First-principles data

crystal; functional; result
Si:Al ([Al] = 4×10¹³ cm⁻³, strain ε = +0.33%); effective-mass theory with HSE06 parameters and dopant level; "Eb 43.7 meV; √⟨r²⟩ 2.50 nm"
+0.39%-strained GaP with Be doping of 1×10¹⁵ cm⁻³; effective-mass theory with HSE06 parameters and dopant level; Eb 46.8 meV
Zn-doped GaP (1×10¹⁴ cm⁻³) under +0.6% strain; VASP (PBEsol); "Eb 49.1 meV; √⟨r²⟩ 2.31 nm; freezeout temperature 68.6 K"
GaP with 1×10¹³ cm⁻³ Mg at +0.6% strain; effective-mass theory with HSE06 parameters and dopant level; Eb 43.5 meV
GaAs with 2×10¹³ cm⁻³ Ge at +0.52% strain; effective-mass theory with HSE06 parameters and dopant level; "Eb 26.6 meV; √⟨r²⟩ 3.59 nm"
Si:Ga ([Ga] = 3×10¹³ cm⁻³, strain ε = +0.1%); VASP (r2SCAN); "Eb 46.8 meV; freezeout temperature 57.6 K"